{"compound": "MnVO4", "space_group": "Imma, No. 74", "method": "DFT (r2SCAN)", "bulk modulus [GPa]": 127}
{"compound": "Hf3Ni3Sb4", "space_group": "I-43d, No. 220", "method": "r2SCAN+rVV10, with faces that a learned potential relaxed and DFT didn't", "5 nm particle formation energy from slabs optimized with a machine learning potential rather than DFT [eV atom⁻¹]": -0.395}
{"compound": "Tl3SbO7", "space_group": "Cmcm", "method": "DFT (r2SCAN)", "formation enthalpy [eV atom⁻¹]": -1.0}
{"compound": "Ca2ZnAs2", "space_group": "Cmc2_1, No. 36", "system": "(130) slab", "method": "DFT (r2SCAN)", "ionization energy [eV]": 3.6}